{"formula": "4H-SiC", "sg": "P63mc", "case": "interstitial Ir, 4H polytype, charge +3, atom: C with 4 Si at 1.92 to 2.02 Å and 1 Ir at 2.21 Å, 2.2 Å from the defect", "xc": "r2SCAN ΔSCF", "remark": "such values missed their lab check", "C 1s XPS chemical shift vs. the equivalent site in the defect-free crystal [eV]": 2.19, "ΔE_B(C 1s) relative to the perfect-crystal C site average [eV]": 2.21, "C 1s BE shift due to initial-state effects, relative to the same lattice site in the pristine bulk [eV]": 2.48, "final-state relaxation contribution to the C 1s BE shift from the perfect-lattice value at the same site [eV]": -0.29}
{"formula": "AlH(CH3)2Cl_ads + Cu_ads → AlH(CH3)Cl_ads + Cu(CH3)_ads on the θ-CuAl2(101) surface terminated by both Al and Cu", "xc": "optB88-vdW//rev-vdW-DF2", "remark": "the same calculation in rev-vdW-DF2 missed its lab check; a bond is so stretched that an adsorbate may be little more than its pieces; the saddle is only one stage's, and another may be higher; the barrier may be far too high, as the path may not begin at the reactant's lowest pose; DFT didn't follow the whole path", "ΔE‡ from the separately adsorbed reactants [eV]": 0.86}